DFT-r2SCAN run on alpha-Ge, complex of substitutional phosphorus and substitutional carbon, trigonal C_3v center with net charge -1, cell parameters taken from experiment finished: C–Ge separation averaged over 3 neighbours of the defect's carbon atom (64-site supercell, single-k-point sampling) = 1.963 Å, P–Ge separation averaged over 3 neighbours of the defect's phosphorus atom (64-site supercell, single-k-point sampling) = 2.375 Å, total spin magnetic moment = 0 μ_B